First-principles data

Cu3Au-type MnNi3, point defect C_i[0], Ni-rich environment, 32 atoms per supercell | DFT-PBEsol | energy of formation 0.32 eV
MgCdCr4Se8 in F-43m, cubic | DFT (LDA) | total magnetic moment per atom 0.86 μ_B/atom